First-principles data

formula	theory	remark	E_ads (vs. isolated atom, negative = bound) [eV]
lone molybdenum atom on copper (111) carrying 25% of a monolayer of nitrogen	r2SCAN+rVV10	this method missed its lab check on metal adatoms; the adatom is metastable, as it's lower once it enters or rearranges the surface; the added element's arrangement is assumed	-8.201